Calculated properties

gaseous BaO⁻, doublet, anion of: barium monoxide by ωB97X-D3(BJ) → Ba Hirshfeld charge -0.21 e, O Hirshfeld charge -0.79 e, Hirshfeld spin density on Ba 1.00, Hirshfeld spin density on O 0.00
amorphous indium gallium zinc oxide with an atomic ratio of In:Ga:Zn = 2:1:2, metal with a share of the trapped electrons at an O vacancy holding one H (charge -1; with two electrons trapped on metals) by LAK ΔSCF on r2SCAN geometries (remark: not checked against measurements; a learned potential made the glass; some sites may ionize in a larger cell; some sites aren't minima in HSE06; some sites include a lasting rearrangement of the glass; most sites are probably less stable than at charge +1) → 1σ spread of the In 3d core-level binding-energy shift over 10 sites where that atom is In 0.23 eV